Simulation summary

r2SCAN gives YRh4Ag (F-43m) a reflectivity for light of wavelength 450 nm of 57 %, a reflectivity for light of wavelength 550 nm of 63 %, a reflectivity for light of wavelength 633 nm of 66 % and a reflectivity for light of wavelength 650 nm of 68 %.